Simulation summary

r2SCAN+rVV10 predicts that hexamethyldisilazane adsorbed on Mo(110) (clean surface) (simulation cell cross-section 1.12 nm²) has a nearest-neighbor distance from the molecule's C to surface Mo of 2.64 Å, a nearest-neighbor distance from the molecule's N to surface Mo of 2.62 Å, a maximum Si-N bond elongation upon adsorption of 3 % and an adsorbate net charge from Bader analysis of -0.17 e.